Calculated properties

LAK on r²SCAN geometries gives an O atom (bonded to 1 Ga and 3 Zn; 3.91 Å from the defect) at an O vacancy (charge +2; the missing O was bonded to 2 In and 2 Zn; nearest metals Zn at 2.1 Å, In at 2.3 Å, In at 2.4 Å, Zn at 2.6 Å and Ga at 3.2 Å) in InGaZnO4 in the amorphous phase (remark: such values missed their lab check; a learned potential made the glass) a nuclear quadrupole coupling constant C_Q of ¹⁷O of -2.98 MHz.